First-principles data

According to r2SCAN meta-GGA, an isolated P impurity in Nb$_4$AlC$_3$ MAX phase has a solution energy of P on the C site of 0.67 eV, a solution energy of P on the C site at saturation of 2.57 eV and a change in supercell volume on replacing one carbon atom with phosphorus of 10.5 Å3.